Crystal, Space group, Case, Theory, Result
AlAg2, No. 189, -, HSE12s, theoretical band gap 0.0 eV
Pd9Nb2Sb, No. 123, "neutral vacancy on the Pd sublattice (V_Pd) (site 2 of 4), 24-site supercell", HSE06, average DOS within approximately ±0.4 eV of the Fermi level 0.530 states/eV per atom
TiMnAgS4, No. 74, "Pb-on-Ag substitution (Pb_Ag), site fraction 1/4", LDA, average DOS within approximately ±0.4 eV of the Fermi level 0.534 states/eV per atom; total spin magnetic moment of the cell 0.021 Bohr magnetons; maximum spin magnetic moment on a single atom 3.266 Bohr magnetons
Ta2Ba3LiO9, No. 164, "neutral vacancy on the O sublattice (V_O) (next to 1 Li and 1 Ta), 30-site supercell", r2SCAN, mean radial shift ⟨Δr⟩ of the defect's first neighbours (negative if inward) 0.277 angstrom; largest displacement of a host atom 0.477 angstrom